Task: estimate the DFT (r2SCAN) result for Ni substituting for Al at the Σ3 (111)[1-10] symmetric tilt grain boundary in CsCl-type RuAl (substituting on the most open Al site, one solute atom per 0.62 nm²) (remark: not checked against measurements).
Answer: segregation energy relative to a substitutional site in bulk RuAl (negative = favorable segregation) -0.22 eV

Q: What does DFT (r2SCAN) give for Co substituting for Al at the coincidence interface of RuAl(110) with Ti-terminated TiN(111) (solute on an Al site, 1.3 Å from the interface, 1.64 nm²/solute, 13:21 matched surface cells, rotated 11.3°, TiN strained by 1.7%/-1.2%) (remark: not checked against measurements; an idealized interface, with no sites tried inside the TiN)?
A: The segregation energy relative to a substitutional site in bulk RuAl (negative = favorable segregation) is -0.24 eV.